cubic GaP, V_P-N_P complex, charge +1, C1 symmetry, local vibrational mode: the 3rd highest of 3 by HSE06 at r²SCAN's lattice -> harmonic vibrational frequency (64-site supercell, single k-point) 438 cm⁻¹
amorphous indium gallium zinc oxide with an atomic ratio of In:Ga:Zn = 1:1:4, Zn atom (bonded to 4 O; 2.11 Å from the defect) at an O vacancy (charge +2; the missing O was bonded to 1 In, 1 Ga and 2 Zn; nearest metals Zn at 2.1 Å, Zn at 2.3 Å, Ga at 2.3 Å, In at 2.6 Å and Ga at 2.9 Å) by HSE06 on r²SCAN geometries (remark: such values missed their lab check; a learned potential made the glass) -> zinc-67 quadrupolar coupling C_Q 36.6 MHz
gas-phase conversion of VOCl3 to VO(N(CH3)2)Cl2 by SiH3N(CH3)2 with SiH3Cl as the byproduct by ωB97X-D3(BJ) -> activation entropy at 298 K and 1 bar relative to the separated reactants on the singlet surface -204.4 J/(mol K), change in zero-point energy on going from the free reactants to the singlet transition state 7.8 kJ mol⁻¹
dissociation of adsorbed CH3CH(CH3)OH into adsorbed CH3CH(CH2)OH and H on (CH3)3CN-precovered Mo(110) (2.9 (CH3)3CN per nm²), supercell area of 1.75 nm² by r²SCAN+rVV10//rev-vdW-DF2 (remark: the same calculation in rev-vdW-DF2 missed its lab check on clean surfaces' barriers; the clean surface's cell may differ in width) -> change in transition-state energy from the clean surface, with both energies relative to the gas 0.70 eV
zinc blende ZnS, potassium replacing zinc by DD-RSH-CAM (remark: this method missed its lab check) -> (−/+) transition level above the valence band 1.12 eV, (−/+) transition level below the conduction band 2.97 eV
O vacancy near the a-SiO2/monolayer-MoS2 interface, layer: amorphous SiO2, distance from interface 1: 2.7 Å, bonded atoms: 2 Si by HSE06+D3(BJ) (remark: one site in one model; not converged with the cell's size; this method missed its lab check; includes rebonding) -> ΔQ (+2/0) 20.6 amu^½ Å
beta-Si3N4 [P63/m], C on N's site next to interstitial H, on the N site with 3 Si neighbours at a mean 1.74 Å, net spin 1 μB at charge -1 and 0 μB at charge -2, in a metastable form at charge -2 by HSE06 (remark: one charge is never the lowest (negative U); the pair isn't bound at some charges; from an extrapolated curve; such barriers missed their lab check, and real ones can be far lower) -> classical barrier for hole capture at charge state -2 (configuration-coordinate diagram) 2.42 eV
OH⁻-mediated Si–O bond scission in the SiO2 model cluster SiF3-OSi(OH)3 in water, 1 additional explicit water molecule(s), etchant 1 mol/L, associative pathway by PBE0-D3(BJ)/SMD//B3LYP-D4 (remark: this method missed its lab check; the change with temperature is unreliable; with so few waters the barrier may be far off) -> per-bond log10 TST rate (rate in s⁻¹) for 1 M etchant at T = 80 °C -0.4